- wurtzite Zn0.67Mg0.33O doped with Y (4.17% of cation sites), charge-compensated by cation vacancies (2.08% of cation sites), stress-free, one quasi-random Zn29Mg16Y2O48 cell, uniform polarization reversal through the layered hexagonal structure: HSE06 on r²SCAN+rVV10 geometries (remark: not checked against measurements) switching barrier 43.8 meV per formula unit
- HfSi2 (Cmcm), Si antisite on the Hf site (Si_Hf): LAK + defect scattering theory (remark: not checked against measurements) residual resistivity in the dilute limit (averaged over directions) 18.2 μΩ cm per at.%